Simulation summary

Fm-3m Au(111) on P63/mmc AuSn(0001), fit 2 by r2SCAN+rVV10 => shortest nearest-neighbor distance across the interface 2.67 angstrom
Pt(111) (Fm3̄m)/AlPO₄(0001) (P3₁21) stack by r2SCAN+rVV10 => shortest nearest-neighbor distance across the interface 2.10 angstrom
TaB₂(101̄2) (P6/mmm)/KZnF₃(100) (Pm3̄m) stack by r2SCAN+rVV10 => shortest nearest-neighbor distance across the interface 2.02 angstrom, interfacial dipole energy -0.883 eV
TiSi₂(010) (Cmcm)/MoTe₂(0001) (P6₃/mmc) stack by r2SCAN+rVV10 => shortest nearest-neighbor distance across the interface 2.72 angstrom, interfacial dipole energy -0.587 eV
FePd(100) (P4/mmm)/Th₃N₄(0001) (R3̄m) stack by r2SCAN+rVV10 => shortest nearest-neighbor distance across the interface 1.99 angstrom, interfacial dipole energy 1.16 eV
Ta₂Si(101) (I4/mcm)/PdP₂O₆(210) (Pmna) stack by r2SCAN+rVV10 => shortest nearest-neighbor distance across the interface 2.11 angstrom, interfacial dipole energy -3.95 eV
Pmmn Ag3Sn(100) on R-3 CaSnF6(01-12) by r2SCAN+rVV10 => shortest nearest-neighbor distance across the interface 2.70 angstrom, interfacial dipole energy -0.185 eV
Sc₅Si₃(101̄0) (P6₃/mcm)/La₂O₃(110) (Ia3̄) stack by r2SCAN+rVV10 => shortest nearest-neighbor distance across the interface 2.03 angstrom, interfacial dipole energy 2.40 eV